Computed values

When the gallium-carbon pair (Ga_Hf–C_O) in Hf1 O4 Zr1 (Pc) (atomically ordered alloy, global-minimum geometry for each charge state q) is calculated with hybrid DFT (HSE06) (remark: not checked against measurements), the lowest diagonal component of the elastic dipole tensor in its principal axes, for charge state -3 and a Fermi level at the valence band edge (positive if it swells the crystal) is 4.4 eV, the middle principal elastic dipole moment at charge -3, Fermi level at VBM (sign convention: positive expands the crystal) is 16.0 eV and the largest principal value of the elastic dipole tensor in charge state -3 with the Fermi level at the VBM (positive for lattice expansion) is 21.2 eV. When Ga on As's site near the interface of pseudomorphic In0.5Ga0.5As on InP(001) (1.0 Å into the In0.5Ga0.5As from interface 1, at a site bonded to 1 Ga + 3 In) is calculated with hybrid DFT (HSE06) (remark: one site in one model; one charge is only metastable; this method missed its lab check), the ε_vert(-1→-2) − E_VBM(In₀.₅Ga₀.₅As) is 1.09 eV, the reorganization energy in the final charge state, q = -1 → -2 is 0.23 eV, the ε_vert(-2→-1) − E_VBM(In₀.₅Ga₀.₅As) is 0.65 eV, the reorganization energy in the final charge state, q = -2 → -1 is 0.21 eV and the mass-weighted displacement ΔQ between charge states -1 and -2 is 3.4 amu^½ Å. When the silicon-beryllium pair (Si_C–Be_C) in cubic diamond (C) (charge -1, spin 1/2, about C3v symmetry, nucleus: C with 4 C at 1.53 to 1.56 Å, 3.77 Å from the atom with the most spin, mean of 3 alike) is calculated with r2SCAN on HSE06 geometries (remark: in a test radical the isotropic part was over 25% off the all-electron value), the isotropic ¹³C hyperfine coupling constant is 20.8 MHz and the axial component b of the carbon-13 hyperfine tensor (A∥ = a + 2b) is 3.05 MHz. We ran rev-vdW-DF2 on CH₃CH(CH₃)OH on the (0001) surface of ruthenium precovered with 5.9 CH₃ species per nm² (slab area 1.02 × 10⁻¹⁴ cm² per cell) (remark: this method missed its lab check on clean surfaces) and found that its ΔE_ads (negative for stable adsorption) is -0.59 eV and its change in E_ads with respect to the pristine surface (positive = less strongly bound) is 0.32 eV. We ran PBEsol ΔSCF on r2SCAN+rVV10 geometries on a C atom (in C3H6O; bonded to O and 2 C, and to O of the surface) of reacted acetone (turned into C3H7O2 (with OH from the slab, on Ti)) on OH-terminated anatase TiO₂(001) (4.7 terminal OH nm⁻²) (θ = 0.78 nm⁻²) (remark: not checked against measurements; the real surface's full reconstruction is left out; other products may be lower) and found that its core-level C 1s binding-energy shift (relative to C bonded to O and 2 C in gaseous acetone) is -0.23 eV. When a 6-layer stack of MoS2 in AbA CaC AbA BcB AbA BcB stacking (sites lettered from the bottom, anions in capitals) is calculated with HSE06 on r2SCAN+rVV10 geometries (remark: not checked against measurements), the calculated energy gap is 1.45 eV. When C on La's site in hexagonal La2O3 (P-3m1) (net spin 3 μB at charge +4 and 2 μB at charge +3, in a metastable form at charge +3) is calculated with DD-r2SCAN + one-dimensional multiphonon theory with HSE06 coupling (remark: it has rearranged away from the named sites; the same atoms are lower as another defect; the spin is unsure; the host also self-traps holes; from an extrapolated curve; the repulsion is overstated; such values missed their lab check badly, and real capture can be far faster), the direct multiphonon hole capture cross-section at 300 K, charge state +3 is 6.8e-20 cm². We ran hybrid DFT (HSE06) on an O vacancy with added F near the interface of SiO₂ on relaxed Si₀.₅Ge₀.₅(001) (at a depth of 0.0 Å in amorphous SiO₂ from interface 1) (remark: one site in one model) and found that its spin-only total magnetic moment of the supercell, charge state +1 is 0.00 Bohr magnetons, its shortest interatomic distance from the F atom to a bonded neighbour, Si, charge state +1 is 1.736 Å and its partial charge of the fluorine atom from intrinsic atomic orbitals, charge state +1 is -0.46 e.